DFT results

Task: estimate the DFT (PBEsol) result for a neutral Cu vacancy (next to 6 Co and 6 Cu) in RuCo3Cu2 [Amm2] (36-atom cell).
Answer: avg. 1NN radial relaxation around the defect (+ outward, − inward) -0.026 angstrom and largest displacement of a host atom 0.045 angstrom

Q: What does r2SCAN+rVV10 give for a neutral missing Tl atom (site 1 of 2) in rhombohedral Tl2O [No. 166] (simulation box of 24 atoms)?
A: The avg. 1NN radial relaxation around the defect (+ outward, − inward) is 0.220 angstrom and the largest displacement of a host atom is 0.220 angstrom.

Task: estimate the r2SCAN meta-GGA result for a neutral Al-on-Ga antisite (site 2 of 3) in InGa3AlP5 [P1] (40-atom cell).
Answer: avg. 1NN radial relaxation around the defect (+ outward, − inward) 0.001 angstrom and largest displacement of a host atom 0.004 angstrom

Task: estimate the r2SCAN meta-GGA result for a neutral missing N atom in tetragonal Hf4TiCN4 [No. 87] (simulation box of 30 atoms).
Answer: avg. 1NN radial relaxation around the defect (+ outward, − inward) 0.051 angstrom and largest displacement of a host atom 0.111 angstrom